r2SCAN-D4/SMD//B3LYP-D4 gives the aqueous cleavage of the Si-Si bond of SiH-Si at a corner of a ten-atom cage cut from silicon and capped with H, as on a (111) face (a cluster model of silicon) by water (helped by H3PO4) (3 further explicit waters, etchant at 1 mol/L, a second alternative to the lowest path found, direct path with no adduct) (remark: this method missed its lab check) a maximum Gibbs energy rise from the reactants or any minimum to a later transition state at 25 °C of 158.9 kJ mol⁻¹.
LC-ωPBE-D3(BJ)/SMD//B3LYP-D4 predicts that the aqueous oxidation of the Ge-Si bond of GeF3-SiH3 (a cluster model of SiGe) by HO2⁻ (3 further explicit waters, etchant at 1 mol/L, an alternative to the lowest path found, multistep oxidation) (remark: this method missed its lab check; rough, as a constrained structure stands in for a saddle; ωB97M-V's barriers for Ge and SiGe are far above those from measured etch rates) has a maximum Gibbs energy rise from the reactants or any minimum to a later transition state at 25 °C of 141.5 kJ mol⁻¹.
DLPNO-CCSD(T)/CBS//B3LYP-D4 plus ωB97M-V/SMD solvation predicts that the aqueous cleavage of the Si-Si bond of SiF3-SiH2BH3⁻ (a cluster model of boron-doped silicon) by F⁻ (3 additional explicit H₂O, etchant at 1 mol L⁻¹, alternative pathway (associative) rather than the lowest found) (remark: this method missed its lab check; rough, as a constrained structure stands in for a saddle; continuum solvation is poor at so high a charge) has a maximum Gibbs energy rise from the reactants or any minimum to a later transition state at 25 °C of 152.7 kJ mol⁻¹.
PBE0-D3(BJ)/SMD//B3LYP-D4 predicts that Si–O bond cleavage in SiH(GeH3)2-OH (a cluster model of SiGe) by F⁻ in aqueous solution (3 additional explicit H₂O, etchant at 1 mol L⁻¹, alternative pathway (associative) rather than the lowest found) (remark: this method missed its lab check; rough, as a constrained structure stands in for a saddle) has a maximum Gibbs energy rise from the reactants or any minimum to a later transition state at 25 °C of 92.3 kJ mol⁻¹.